Formula  Space group  System  measured  Theory  Remark  Result
trirutile MgBi₂O₆  -  -  -  r²SCAN  -  incompressibility 142 GPa
TlF  Fm3̄m, no. 225  -  formation enthalpy = -326 kJ/mol (NaCl type)  optB86b-vdW  -  enthalpy of formation -1.75 eV/atom
Lu₂Li₃RbO₅(1 3 0) surface  Cmcm, no. 63  -  -  r²SCAN  -  surface energy γ 0.73 J m⁻²
Fe₂La₂Si₂N  C2/m, no. 12  -  -  r²SCAN  -  cell volume per atom 18.2 Å3/atom
CdCs₂GeTe₄  I4̄2m, no. 121  -  -  r2SCAN+rVV10  -  LTC in the direction of easiest heat flow at 300 K from the phonon Boltzmann equation at the r2SCAN level 1.34 W/m·K
SnZrO₄  Cmmm, no. 65  temperature: 300  -  r²SCAN  -  c-axis lattice thermal conductivity at 300 K from the Boltzmann transport equation with r2SCAN 39.33 W/m·K
Nb6AlSb  Pm-3  (210) surface  -  GGA-PBEsol  -  surface energy γ 2.25 J m⁻²
BaIr2P2  P3221  temperature: 300  -  r²SCAN  -  LTC in the direction of easiest heat flow at 300 K from the phonon Boltzmann equation at the r2SCAN level 8.40 W/m·K; average lattice thermal conductivity κL at 300 K without isotope scattering (Boltzmann transport equation, r2SCAN) 6.65 W/m·K; four-phonon scattering fraction for heat-carrying modes at 300 K from the Boltzmann transport equation with r2SCAN 3.2 %; phonon mean free path at 50% cumulative lattice thermal conductivity at 300 K (BTE, r2SCAN) 69.7 nm; BTE-calculated LTC along the a axis at 300 K using r2SCAN 5.69 W/m·K; phonon thermal conductivity along b at 300 K from r²SCAN Boltzmann transport calculations 5.69 W/m·K
NH₄Na₂Tl₃Be₂InAlF₁₄  P1, no. 1  -  -  r2SCAN+rVV10  -  enthalpy of formation -2.52 eV/atom
Al₅Mg₆CsTe₁₄  P1, no. 1  -  -  r²SCAN  -  incompressibility 25 GPa
NbTa₃Te₈  P3̄m1, no. 164  -  -  r2SCAN+D4  -  enthalpy of formation -0.43 eV/atom
Li2AcAlS4  Ama2  -  -  r²SCAN  -  ρ_calc 3.81 g/cm³; formation energy ΔEcp relative to the most competing phases 28 meV per atom; atomisation energy per atom 4.55 eV/atom
GaZnGeN₃  C222₁, no. 20  temperature: 300, carriers: electrons, doping: 19  -  AMSET in r2SCAN with spin-orbit coupling  -  μe (AMSET, 300 K) 1461 cm² V⁻¹ s⁻¹; Seebeck coefficient calculated with AMSET at 300 K and an electron concentration of 10¹⁹ cm⁻³ -102 uV/K; maximum n-type power factor at 300 K (AMSET) 6.2 μW/(cm K²)
BeSiB₂N₄  I4̄, no. 82  -  -  r²SCAN  -  magnetic moment per atom 0.00 Bohr magnetons per atom
AgSi₂As₃  Imm2, no. 44  -  -  HSE06+D3  -  calculated band gap 0.15 eV
Ti₂N₂F  I4/mmm, no. 139  -  -  GGA-PBEsol  -  rigidity modulus 122 GPa; E-modulus 309 GPa
Cd₃Ag₆As₄Se₉S₃  R3, no. 146  -  -  r²SCAN  -  ρ_calc 5.33 g/cm³; formation energy ΔEcp relative to the most competing phases 30 meV per atom; atomisation energy per atom 2.82 eV/atom
Pd5TlTe2  I4/mmm  -  -  r2SCAN+rVV10  -  cell volume per atom 19.7 Å3/atom
Au₂HfSc(1 1 1) surface  Fm3̄m, no. 225  -  -  r²SCAN  -  surface energy γ 1.46 J m⁻²
Ba₂CsSiO₄F  I4/mcm, no. 140  -  -  G0W0 with spin-orbit coupling  -  calculated band gap 7.03 eV
Ti2O3  Pbca  -  Ti2O3 (corundum, R-3c): density = 4486 kg/m³ (calculated density)  r2SCAN+U  -  ρ_calc 4.47 g/cm³; formation energy ΔEcp relative to the most competing phases 23 meV per atom
ZnGe₇As₂  I4̄m2, no. 119  -  -  r²SCAN  -  incompressibility 70 GPa
TaGeSb  P4/nmm, no. 129  -  -  GGA-PBEsol  -  incompressibility 141 GPa
TlLiS  P4/nmm, no. 129  -  -  r²SCAN  -  ρ_calc 6.07 g/cm³; formation energy ΔEcp relative to the most competing phases 37 meV per atom; atomisation energy per atom 3.14 eV/atom
MnAgSe₂  I4̄2d, no. 122  -  -  r²SCAN  -  calculated band gap 0.00 eV
Hg3Mo8Se16  R3m  -  -  r2SCAN+rVV10  -  incompressibility 42 GPa
inverse perovskite SrLiH₃  Pm3̄m, no. 221  -  -  r2SCAN+rVV10  -  incompressibility 46 GPa
Ti3Pd5  P4/mmm  -  -  r²SCAN  -  magnetic moment per atom 0.00 Bohr magnetons per atom
ZnGeN₂  Pmc2₁, no. 26  -  -  HSE06 with spin-orbit coupling where it matters, at 300 K  -  HSE06 electron DOS mass 0.22 m₀
SiPS  Pnma, no. 62  -  -  r²SCAN  -  incompressibility 39 GPa
Li₂Ba₂S₃O₁₂(1 0 0) surface  P2₁3, no. 198  -  -  r²SCAN  perhaps lowered by a distortion  surface energy γ 0.44 J m⁻²
VThO₄Br  C2/m, no. 12  -  -  r2SCAN+rVV10  -  cell volume per atom 17.7 Å3/atom